rev-vdW-DF2 predicts that dissociation of adsorbed MoO2Br2 into MoO2Br* and Br* on Si-terminated MoSi2(112) (tetragonal phase) bearing 4.0 N(CH3)2 per nm² (1.24 nm² cell) (remark: this method missed its lab check on clean surfaces' barriers; the saddle has no imaginary mode on a rigid slab; the surface itself rearranges; any barrier to entering the layer is left out) has an energy of the transition state relative to the gas-phase reactant of -2.27 eV. PBEsol on r²SCAN geometries gives interstitial Ir (Ir_i) diffusion in titanium carbosilicide (Ti3SiC2) in P63/mmc (remark: not checked against measurements) a migration barrier (within the (001) plane) of 0.59 eV, a upper bound on the migration barrier (in all three dimensions) of 9.46 eV and a solution energy at the highest saddle (against bulk Ir) of 0.95 eV. r²SCAN+rVV10 gives the band of the O-H stretch of weakly hydrogen-bonded OH bonded to two Al (2 modes per cell) at the reacting site after the step O-H* + HfCl4 → O-HfCl3* + HCl on hydroxylated α-Al2O3(0001) surface with 15.3 bridging OH groups per nm² (1.4 nm² cell) (remark: not checked against measurements; the product may have lower forms) an infrared intensity (per cell, field normal to the surface) of 180 km/mol. r²SCAN+rVV10 predicts that the NF3/monoclinic HfO2(001) adsorption system, bare surface (coverage 0.95 per nm², intact) (remark: not checked against measurements; the surface is metastable, as it has a lower form; at best metastable, as a reacted form is lower in r2SCAN+rVV10) has an adsorption energy (negative if bound) of -0.51 eV. ωB97M-V/SMD//B3LYP-D4 gives the first transition state in the aqueous cleavage of the Si-Si bond of Si(OH)3-SiH(SiH3)2 (a cluster model of silicon) by OH⁻ (3 further explicit waters, etchant at 1 mol/L, associative path; at this point: Si-O forms and H transfer) a Si-Si Wiberg bond order (bond to the leaving group) of 0.86, an intrinsic atomic orbital charge on the central Si of 1.55 e, an intrinsic atomic orbital charge on the leaving Si of -0.09 e and a Si-O Wiberg bond order (forming bond) of 0.22. rev-vdW-DF2//r²SCAN+rVV10 predicts that the reaction HF(g) → HF(surface, split or whole) on structurally rearranged, initially clean (001) face of monoclinic ZrO2 that has adsorbed 16.8 HF molecules per square nanometer (1.07 nm² cell) (remark: not checked against measurements; a rebuilt layer, which a real surface needn't reach) has a mean reaction energy (from zero up to this coverage) of -1.34 eV and a mean reaction energy (from 11.2 per nm² up to this coverage) of -0.95 eV. PBEsol ΔSCF on r²SCAN geometries predicts that As on N's site next to B on Ga's site in wurtzite GaN in P63mc (charge +2, atom: B with 3 N at 1.53 to 1.55 Å and 1 As at 2.16 Å, part of the defect) (remark: such values missed their lab check, which had only other elements) has a core-level B 1s binding-energy shift (relative to B on Ga's site at charge 0) of 0.39 eV. r²SCAN+rVV10 gives a short-circuited bottom SrRuO3(001) (SrO-terminated) / tetragonal P4mm BaTiO3(001) / top Au(001) capacitor (17 cation planes thick, ending in TiO2, cubic perovskite SrRuO3 and fcc Au strained to fit the film, abrupt single-domain model, polarized away from the top interface, reached by spontaneous reversal from the opposite polarity, at the interface that the polarization points toward) (remark: not checked against measurements) an areal density of contacts from the film's Ti to the electrode's Sr of 25.4 per nm², a shortest length of contacts from the film's Ti to the electrode's Sr of 3.41 Å, a mean length of contacts from the film's Ti to the electrode's Sr of 3.41 Å, an areal density of contacts from the film's Ba to the electrode's Sr of 6.4 per nm², a shortest length of contacts from the film's Ba to the electrode's Sr of 3.99 Å and a mean length of contacts from the film's Ba to the electrode's Sr of 3.99 Å.